DFT results

Cs2ZnTe2 [Ibam] by r²SCAN → total magnetic moment per atom 0.00 μB per atom
TlTaO3 [Pm-3m] by r²SCAN → formation energy per atom -2.38 eV atom⁻¹